RPBE//rev-vdW-DF2 run on reaction Ru(C2H5)Cp(CO)2* → Ru(C2H5)Cp(CO)* + CO* on Ru(0001) precovered with 5.0 C2H5 per nm², lateral cell area: 1.59 nm² (remark: the layer rearranges into a higher form than its reference, and a lower one may exist; the search may have missed a lower arrangement of the layer) finished: E_a,app (from the gas-phase reactant) = 3.23 eV
r2SCAN + harmonic transition-state theory run on O vacancy near the a-Al2O3/c-In2O3(001) (bixbyite) interface, 0.0 Å into the bixbyite In2O3 from interface 1, total charge 0, reaction: the O vacancy + H2 → 2 H on its cations (remark: one path at one site in one model; only H's modes are counted; no tunnelling; not checked against measurements) finished: KIE (k_H/k_D) of the forward reaction at 125 °C = 3.5, KIE (k_H/k_D) of the forward reaction at 400 °C = 2.5, hydrogen-to-deuterium isotope effect on the backward reaction rate at 125 °C = 2.3, hydrogen-to-deuterium isotope effect on the backward reaction rate at 400 °C = 1.8
HSE06 ΔSCF on r2SCAN+rVV10 geometries run on clean amorphous Al2O3, surface O atom (bonded to 2 Al, and to Al of the adsorbate; 0.1 Å above the adsorbate-free surface's top heavy atom; one of 2 alike) beside reacted AlMe3 (split into C2H6Al (on Al and O) and CH3 (on Al)), surface coverage 0.90 nm⁻² (remark: its lab check passed, but had no case like this; one small patch, and a learned potential made the glass; other products may be lower) finished: E_B(O 1s) (adsorbate-free surface E_vac = 0, calibrated to one experimental line) = 537.26 eV, O 1s BE shift from the substrate signal = 0.44 eV
harmonic transition-state theory on r2SCAN+rVV10//rev-vdW-DF2 run on bond scission of adsorbed HCO that gives CO* and H* on molybdenum (321) (remark: the same calculation in rev-vdW-DF2 missed its lab check on barriers) finished: log10 of the forward rate constant in s⁻¹ at 200 °C = 8.7, log10 of the forward rate constant in s⁻¹ at 300 °C = 9.6, log10 of the forward rate constant in s⁻¹ at 400 °C = 10.2, common logarithm of the rate constant of the back reaction in s⁻¹ per site, at 300 °C and unit coverages = 4.0
r²SCAN run on B2 RuAl (Pm-3m, #221), substitutional beryllium impurity at the aluminum site (remark: not checked against measurements) finished: relaxation volume = -4.5 Å^3, formation energy sensitivity to equibiaxial tensile strain in the (001) plane, ∂E_form/∂ε = 67 meV/%, formation energy change per unit tensile strain under [100] uniaxial stress = 23 meV/%
r2SCAN+rVV10 run on hydroxylated m-ZrO2(-111) with 4.5 × 10¹⁴ bridging OH/cm², reaction O-H* + Ru(EtCp)2 → O-Ru(EtCp)* + EtCpH (Ru(EtCp)2 = bis(ethylcyclopentadienyl)ruthenium) at a full inhibitor layer of butanethiol (bound by BuSH + OH* → C4H9S* + H2O; 3.0 per nm²), slab cell with a surface area of 1.33 nm² (remark: not checked against measurements; other bonds change too) finished: reaction energy with the products still adsorbed, referenced to the separated reactants = 0.42 eV, E(separated products) − E(separated reactants) = 1.27 eV
r2SCAN+rVV10 run on pristine AlN(10-10), O atom (bonded to H and C; donating an H bond to N) of intact adsorbed acetic acid, surface coverage 1.08 nm⁻² (remark: at best metastable, as a reacted form is lower) finished: bond length d(O-H) = 0.99 angstrom, bond length d(O-C) = 1.41 angstrom, length of the hydrogen bond donated to nitrogen, measured between H and the acceptor = 1.86 angstrom, height z (z = 0 at the top heavy atom of the adsorbate-free surface) = 2.0 angstrom
transition-state theory on HSE06-D3(BJ)//r2SCAN+rVV10 run on amorphous Si3N4 with 4.3 NH2 and 4.3 NH per nm², reaction N-[C4H8O]* + Hf(MeCp)2Me(OMe) → N-Hf(MeCp)2(OMe)* + [C4H8O]Me* (Hf(MeCp)2Me(OMe) = methoxo(methyl)bis(methylcyclopentadienyl)hafnium) at a full inhibitor layer of butanal (bound by butanal → C4H8O*; 0.9 per nm²), 1.16 nm² cell, gas at 10 Pa (remark: not checked against measurements; a structure isn't fully relaxed; from a constrained structure, not a true saddle; its edge-sharing tetrahedra may be unusually reactive; one patch of a glass that a learned potential made; the slab has a lower form; with estimated vibrations) finished: log10 of the forward rate constant from the adsorbed state (s⁻¹) at 250 °C = -33.9